rock salt indium nitride by CHGNet 0.3.0 (machine-learned potential) → G_VRH 34.48 GPa, E_VRH 92.69 GPa, C11 133.4 GPa, C12 81.90 GPa, C44 41.93 GPa, Poisson's ratio (Voigt–Reuss–Hill average) 0.344